First-principles data

InGaO3 (Pna21) by GGA-PBE -> mean distance from Ga to its 6 nearest neighbours 2.040 Å
Sc4In2AlGaN8 (Fmm2) by r²SCAN -> mean distance from Ga to its 6 nearest neighbours 2.243 Å